At the HSE06 level, an O vacancy near the interface of SiO2 on Si3N4 (0.2 Å from interface 1 on the amorphous Si3N4 side, bonded to 2 Si atoms, EF at the valence-band top of amorphous Si3N4, relative to molecular O2) (remark: one site in one model; the defect moves or rebonds away from this site; not checked against measurements) shows a formation energy (q = +1) of 5.92 eV. According to ωB97M-V/C-PCM//B3LYP-D4, the attack of aqueous HF, accompanied by HCl, that breaks the Si–Si bond of the Si cluster model SiH2(SiH3)-SiH3 (3 extra explicit H2O, [preassociated etchant] = 1 M, direct route, no adduct) (remark: this method missed its lab check; a structure keeps a stray imaginary mode) has a G_rel of the reactant complex (RC) at 25 °C, with the infinitely separated reactants set to zero of 36.7 kJ/mol. According to HSE06, interstitial H (H(i)) in A-type La2O3 (ground-state structure at each charge state q) (remark: not checked against measurements) has a lowest principal elastic dipole moment at charge -1 and EF = Ev (positive sign: defect expands the lattice) of 0.9 eV, a middle principal elastic dipole moment at charge -1, Fermi level at VBM (sign convention: positive expands the crystal) of 5.1 eV and a largest principal value of the elastic dipole tensor in charge state -1 with the Fermi level at the VBM (positive for lattice expansion) of 5.1 eV. At the r2SCAN-D4//ωB97X-D3(BJ) level, the gas-phase dissociative ionization e⁻ + AlCpMe2 → AlMe2⁺ + Cp + 2 e⁻ (remark: not checked against measurements) shows a thermochemical threshold at 0 K of 9.49 eV. At the transition-state theory on rev-vdW-DF2//r2SCAN+rVV10 level, the reaction [C4H12NSi]* + Ru(C6H6)(chd) → [C4H12NSi]Ru(C6H6)* + chd (Ru(C6H6)(chd) = (benzene)(1,3-cyclohexadiene)ruthenium) at a full inhibitor layer of bis(dimethylamino)dimethylsilane (bound by SiMe2(NMe2)2 + H* → SiC4H12N* + C2H7N; 2.1 per nm²) on amorphous SiO2 with 4.1 OH per 100 Å² of surface (cell footprint 1.45 nm², gas pressure set to 10 Pa) (remark: not checked against measurements; from a constrained structure, not a true saddle; one patch of a glass that a learned potential made; the separated products may be too high; the slab has a lower form; the true top may be higher; with estimated vibrations) shows a lg(r_net / s⁻¹) per site, competing pathways excluded, T = 150 °C of -32.6, a lg(r_net / s⁻¹) per site, competing pathways excluded, T = 250 °C of -26.7 and a lg(r_net / s⁻¹) per site, competing pathways excluded, T = 350 °C of -22.6. At the transition-state theory on ωB97M-V//PBE0-D3(BJ) level, the gas-phase reaction Sn(OEt)4 + NH3 → Sn(NH2)(OEt)3 + EtOH (remark: not checked against measurements; the saddle lies below the separated products; the barrier from the reactants' complex may be much higher) shows a decadic logarithm of the rate per molecule (s⁻¹) at T = 200 °C with 100 Pa of the co-reactant of 0.8, a decadic logarithm of the rate per molecule (s⁻¹) at T = 300 °C with 100 Pa of the co-reactant of 1.1 and a decadic logarithm of the rate per molecule (s⁻¹) at T = 400 °C with 100 Pa of the co-reactant of 1.3. According to r2SCAN+rVV10, the reaction O-AlMe(OiPr)* + O3 → O-Al(OiPr)(OOOMe)* (oxidant's insertion; following O-H* + AlMe2(OiPr) → O-AlMe(OiPr)* + CH4; the grafted Al is bonded to one O and one OH of the surface) on hydroxylated α-Al2O3(0001), with 15.3 bridging OH per nm² (1.37 nm² cell) (remark: the saddle covers only a later part of the step; the saddle may be that of another motion) has a transition-state Bader charge of the reacting Al atom of 2.59 e and a transition-state Bader charge of the reacting C atom of -0.11 e. According to HSE06 on r2SCAN geometries, a Zn atom (bonded to 5 O; 3.51 Å from the defect) at interstitial H (charge -1; as H on metal; nearest metals In at 1.8 Å, Zn at 1.9 Å, Ga at 2.7 Å, In at 2.9 Å and In at 3.3 Å) in In-Ga-Zn oxide (amorphous, 3:1:1 metal atomic ratio) (remark: such values missed their lab check; a learned potential made the glass; usually not the lowest form at this charge) has a ⁶⁷Zn NMR quadrupolar coupling parameter C_Q of 20.2 MHz. At the harmonic transition-state theory on optB88-vdW//rev-vdW-DF2 level, the surface step Ir(CH2CHCH2)3* + O* → Ir(CH2CHCH2)2* + CH2CH(CH2)O* on the (211) face of iridium (remark: the same calculation in rev-vdW-DF2 missed its lab check on barriers; the path may rise further; a much lower path may exist; only an estimate, as no saddle converged; further bonds break past the saddle) shows a log10 of the forward rate constant in s⁻¹ at 200 °C, per site at unit coverages of -41.3, a log10 of the forward rate constant in s⁻¹ at 300 °C, per site at unit coverages of -31.4, a log10 of the forward rate constant in s⁻¹ at 400 °C, per site at unit coverages of -24.4 and a log₁₀(k_−1/s⁻¹), reverse step, per site with θ = 1 for each reacting adsorbate, T = 300 °C of -31.7. According to ωB97M-V//r2SCAN+rVV10 with a CCSD(T) cluster correction, the etch step (*Si)2(*SiH)SiF + HF(g) → (*Si)2SiF2 + *SiH2 (HF breaking the Si-Si dimer bond) on Si(100)(2×1)-H, one H atop each dimer atom (surface unit cell of 1.18 nm²) (remark: r2SCAN+rVV10 missed its lab check on barriers) has an Ea from the adsorbed state of 1.74 eV, a transition-state energy vs. reactants at infinite separation of 1.39 eV and a reverse reaction barrier of 2.96 eV. At the ωB97X-D3(BJ) level, gaseous SiMe2(NHSiMe3)⁺ (singlet, cation of: dimethyl(trimethylsilylamido)silicon) shows a Hirshfeld charge on the central silicon of 0.66 e, a Hirshfeld charge q(CH3) of each methyl ligand of 0.08 e and a Hirshfeld charge on the trimethylsilylamido ligand of 0.18 e. At the r2SCAN level, an O atom (bonded to 1 In, 1 Ga and 2 Zn; 3.52 Å from the defect) at interstitial H (charge +1; as a hydroxyl; nearest metals Zn at 2.3 Å, Zn at 2.5 Å, Zn at 2.5 Å, In at 2.6 Å and In at 2.7 Å) in In-Ga-Zn oxide (amorphous, 3:1:2 metal atomic ratio) (remark: not checked against measurements; a learned potential made the glass; without the cell's charged background, about 0.2 eV higher per unit of positive charge; with the core hole its sign may differ) shows an O 1s binding energy shift in the initial-state approximation, relative to the O mean in the pristine film of 0.26 eV and an initial-state O 1s core-level binding energy shift relative to the same atom in the defect-free structure of 0.01 eV. At the r2SCAN-D4//ωB97X-D3(BJ) level, dissociative ionization of gas-phase NCl2Br by electron impact to give NCl2⁺ + Br + 2e⁻ (remark: not checked against measurements) shows a thermochemical threshold at 0 K of 10.96 eV. At the ωB97M-V without VV10//ωB97X-D3(BJ) level, gaseous IrMe (name: methyliridium) shows a permanent electric dipole moment of 0.58 D. At the r2SCAN level, Cu diffusion along the Σ3(112)[1-10] symmetric tilt GB in fcc Al (remark: this method missed its lab check) shows a migration energy of the Cu–vacancy pair on Al sites along [11-1] of 1.04 eV, a migration activation energy Em of interstitial(cy) Cu parallel to [1-10] of 0.76 eV and a migration activation energy Em of interstitial(cy) Cu parallel to [11-1] of 1.46 eV. According to PBEsol, wurtzite AlN with Lu on 50% of the cation sites (stress-free, one quasi-random Al24Lu24N48 cell, uniform polarization reversal through the layered hexagonal structure) (remark: the same calculation in r2SCAN+rVV10 missed its lab check; real films switch at far lower fields) has an intrinsic coercive field from the maximum slope of the switching path, forward of 9.9 MV/cm and an Ec,int from the path's maximum slope, backward direction of 9.1 MV/cm. At the rev-vdW-DF2//r2SCAN+rVV10 level, the reaction [C6H13S]* + HfCl4 → Cl* + [C6H13S]HfCl3 at a full inhibitor layer of hexanethiol (bound by HexSH + OH* → C6H13S* + H2O; 4.2 per nm²), less one molecule per cell, on amorphous HfO2 with 6.7 OH per 100 Å² of surface (1.19 nm² surface unit cell) (remark: not checked against measurements; in the adsorbed product the ligand only bridges to the surface; one patch of a glass that a learned potential made) shows an energy change of reaction from isolated reactants to adsorbed products of -0.90 eV. According to ωB97M-V//ωB97X-D3(BJ), the gas-phase ion-pair formation e⁻ + InEtCl → InEt⁺ + Cl⁻ + e⁻ (remark: not checked against measurements) has a thermochemical threshold at 0 K of 6.27 eV. According to r2SCAN on HSE06 geometries, a Si-on-N antisite defect (Si(N)) in beta-Si3N4 (charge +2, spin 1/2, on the N site with 3 Si at a mean 1.73 Å, about C1 symmetry, nucleus: N with 3 Si at 1.71 to 1.74 Å, 2.97 Å from the atom with the most spin) has a ¹⁴N nuclear quadrupole coupling constant of -1.67 MHz and an integrated spin magnetization in the atom's Voronoi volume of 0.077 electrons. According to r2SCAN with semicore states, an O atom (bonded to 2 In and 2 Zn at 1.92 to 2.18 Å) (the higher in coupling of 2 such) in amorphous In-Zn-O with In:Zn = 1:3 (defect-free, melt-quenched sample 1) (remark: such values missed their lab check; a learned potential made the glass) has an electric quadrupole coupling constant C_Q of the O-17 nucleus of 1.65 MHz. According to LAK, Chevrel phase Mo6CdS8 (r²SCAN geometry) has a vF (Fermi-surface average) of 1.82 ×10⁵ m/s. At the r2SCAN level, a free-standing [100] NW (diameter 1.21 nm) of Rh in Fm-3m, cubic (periodic cell containing 32 atoms) (remark: magnetic here, unlike the bulk, perhaps spuriously; functionals differ widely on its moments) shows a maximum magnetic moment per atomic site of 0.98 μB, a minimum local magnetic moment (negative if antiparallel to the largest) of -0.88 μB and a Σμ_i over all atoms in the 32-atom cell of 3.52 μB. According to LAK on r2SCAN geometries, an In atom (neighbours O at 2.09, 2.11, 2.12 and 2.17 Å; nearest metal In at 3.16 Å; 2.32 Å from the defect) with the most spin in its sphere at an O vacancy (charge +1; the missing O was bonded to 3 In and 1 Zn; nearest metals In at 2.2 Å, In at 2.3 Å, Zn at 2.6 Å, In at 2.6 Å and Ga at 3.3 Å) in In-Ga-Zn oxide (amorphous, 4:1:1 metal atomic ratio) (remark: a learned potential made the glass; it may ionize in a larger cell; this form is never the stable one in HSE06) has an integrated s spin density within the atom's PAW sphere of 0.074 electrons, an α minus β p-electron population in the atom's PAW sphere of 0.038 electrons and a d-orbital spin population in the atom's PAW sphere of 0.005 electrons. According to r2SCAN, an In atom (bonded to 5 O; 3.72 Å from the defect) at an O vacancy (charge 0; the missing O was bonded to 1 In, 1 Ga and 1 Zn; nearest metals In at 1.4 Å, Ga at 1.4 Å, Zn at 2.6 Å, Zn at 3.4 Å and Zn at 3.5 Å) in InGaZnO4 (amorphous, low density, 5.24 g/cm³) (remark: not checked against measurements; a learned potential made the glass; with the core hole its sign may differ) has an In 1s binding energy shift in the initial-state approximation, relative to the In mean in the pristine film of -0.24 eV and an initial-state In 1s core-level binding energy shift relative to the same atom in the defect-free structure of -0.01 eV. According to DD-PBE0, the N dopant at the O site of amorphous In-Zn-O with cation ratio In:Zn = 2:1 (for EF at the conduction band minimum and ½N2 and ½O2 reservoirs, at the oxygen site formerly bound to indium at 2.09, 2.09 and 2.12 Å) (remark: a learned potential made the glass; not checked against measurements, and a related check on crystals missed; one site in one model; includes a lasting rearrangement of the glass) has a defect formation energy, q = -1 of 4.21 eV. At the HSE06 + transition-state theory with a kT/h prefactor level, a Si dangling bond (backed by three Si) near the interface of Si2N2O on Si(001) (1.0 Å into the Si from interface 2, total charge 0, reaction: Si-H + H2O → Si-OH + H2) (remark: one path at one site in one model; not checked against measurements) shows a log10 of the forward rate constant (s⁻¹) from the ZPE-corrected barrier at 125 °C of -0.9, a log10 of the forward rate constant (s⁻¹) from the ZPE-corrected barrier at 400 °C of 5.0, a log10 k_−1 (k_−1 in s⁻¹, reverse step, ZPE-corrected) at 125 °C of -1.7 and a log10 k_−1 (k_−1 in s⁻¹, reverse step, ZPE-corrected) at 400 °C of 4.5. At the r2SCAN+rVV10 level, Ru adatom on free-standing graphene with a F-passivated six-atom pore (one ring missing), one F on each of the 6 rim atoms (adsorbed state, relaxed) (remark: this method missed its lab check) shows a normal distance to the central plane of the 2D layer of 1.87 Å. According to r2SCAN + transition-state theory with r2SCAN vibrations, the Al vacancy on Al-terminated D023 Al3Zr(001) (without reconstruction, thermodynamically most stable termination) (remark: this method missed its lab check on pure metals' adatoms; this ideal face wouldn't be stable in equilibrium) has a log10 of the defect diffusion coefficient in cm²/s at 300 °C of -6.0, a log10 [δ_sD_s (cm³/s)], 100 °C, stoichiometric compound of -20.1, a log10 [δ_sD_s (cm³/s)], 300 °C, stoichiometric compound of -16.7 and a log10 [δ_sD_s (cm³/s)], 400 °C, stoichiometric compound of -15.8. According to RPBE, Heusler AlHfPd2 (remark: the lattice has imaginary phonons at 295 K in one or more functionals) has an a of 6.479 Å. In the lab, AlHfPd2 (Fm-3m) shows a = 6.37 Å (L2_1, polycrystal, powder XRD Rietveld). At the r2SCAN+rVV10 level, the polar Pca2₁ phase of HfO2 with 12.5 cat.% Al and F on 6.25% of anion sites (zero stress, one Hf28Al4O60F4 special quasirandom structure (SQS)) (remark: a more distorted form of the stress-free polar phase is lower) shows an average effective coordination number of Al of 5.5, a d_mean(Al), bond length of 1.932 Å, an average effective coordination number of Hf of 6.5, a d_mean(Hf), bond length of 2.114 Å, an average effective coordination number of O of 3.2 and a d_mean(O), bond length of 2.086 Å. According to B2GP-PLYP-D3(BJ)//ωB97X-D3(BJ), the gas-phase dissociative ionization e⁻ + RuCp(SiH3)(CO) → RuCp(CO) + SiH3⁺ + 2 e⁻ (remark: not checked against measurements) has a thermochemical threshold at 0 K of 11.85 eV. According to rev-vdW-DF2, MoCl5 adsorbed on NH-precovered Mo(110) with 10.7 NH per nm² (1.12 nm² surface supercell) (remark: the layer rearranges into a higher form than its reference, and a lower one may exist; an adsorbed state may be short-lived) has a net adsorbate charge (Bader partitioning of the electron density) of -1.19 e, an adsorption-induced work function change of 2.28 eV and an upper end of the adsorbate's harmonic vibrational spectrum of 334 cm^-1.